{"formula": "(010)-oriented Sc₂Pt surface", "sg": "Pnma, #62", "xc": "DFT-r2SCAN", "γ_surf [J/m2]": 1.47}
{"formula": "(100)-oriented magnesium nitride surface", "sg": "Pn3̄m, #224", "case": "alternative termination", "xc": "DFT-r2SCAN", "remark": "may be polar", "γ_surf [J/m2]": 1.59}
{"formula": "(110)-oriented La₅AgS₈ surface", "sg": "I4̄, #82", "xc": "DFT-r2SCAN", "γ_surf [J/m2]": 0.59}
{"formula": "(101̄2)-oriented NiAs-type manganese antimonide surface", "xc": "DFT-r2SCAN", "γ_surf [J/m2]": 0.70}